Ru(0001) surface with a 1/4 ML p(2×2) oxygen adlayer in hcp hollow sites, surface Ru atom (bonded to 2 H and 9 Ru, and to Si of the adsorbate; 1.0 Å below the adsorbate-free surface's top heavy atom) beside reacted SiH3Cl (split into ClHSi (on O and Ru) and 2 × H (on Ru)), surface coverage 0.99 nm⁻²
functional: PBEsol ΔSCF on r2SCAN+rVV10 geometries
remark: its lab check passed, but had no case like this; other products may be lower
EB(Ru 3d5/2) (EF = 0, calibrated to one experimental line): 279.76 eV
Ru 3d5/2 chemical shift referenced to the substrate's own Ru 3d5/2 line: -0.23 eV

the reaction SiH2Br* → SiHBr* + H* on Si-terminated tetragonal MoSi2(112)
functional: r2SCAN+rVV10//rev-vdW-DF2
remark: not checked against measurements
reaction energy at infinite separation of the adsorbed species: -0.45 eV

amorphous SiO2 with 4.1 OH per nm², tetrakis(dimethylamido)hafnium adsorbed on a full inhibitor layer of tris(dimethylamino)(methyl)silane (bound by SiMe(NMe2)3 + H* → SiC5H15N2* + C2H7N; 1.4 per nm²), less one molecule per cell,, 1.45 nm² cell
functional: transition-state theory on r2SCAN+rVV10
remark: not checked against measurements; one patch of a glass that a learned potential made; the slab has a lower form; with estimated vibrations
Arrhenius activation energy for molecular desorption (250 °C): 1.13 eV
log₁₀ of the Arrhenius prefactor for desorption of the intact molecule, in s⁻¹, at 250 °C: 19.1
decadic logarithm of the molecular desorption rate constant in s⁻¹ at 150 °C: 5.6
decadic logarithm of the molecular desorption rate constant in s⁻¹ at 250 °C: 8.2
decadic logarithm of the molecular desorption rate constant in s⁻¹ at 350 °C: 9.9

gaseous HCNH⁺, singlet, cation of: iminomethyl radical
functional: ωB97X-D3(BJ)
ZPVE: 0.766 eV
harmonic frequency of the softest vibrational mode: 697 cm-1
harmonic wavenumber of the highest-frequency mode: 3644 cm-1